{"compound": "elementary step SiH₃CH₃* → CH₃* + SiH₃* over the Si termination of Mo₃Si(110) in the presence of preadsorbed iodine (5.9 atoms/nm²)", "system": "surface cell area 1.35 nm²", "method": "r2SCAN+rVV10//rev-vdW-DF2", "remark": "the same calculation in rev-vdW-DF2 missed its lab check on clean surfaces' barriers; the layer rearranges into a higher form than its reference, and a lower one may exist; it binds differently on the clean surface", "ΔΔE_TS (covered − clean, each vs. gas phase) [eV]": 1.97}